DFT results

a-SiO2 (4.1 OH/nm²), bis(2,4-dimethylpentadienyl)ruthenium adsorbed, 1.45 nm² periodic slab, gas held at 10 Pa by transition-state theory on HSE06-D3(BJ)//r²SCAN+rVV10 (remark: not checked against measurements; one patch of a glass that a learned potential made; the slab has a lower form) → log10 of the equilibrium fractional coverage by the intact molecule, ignoring reactions (250 °C) -1.9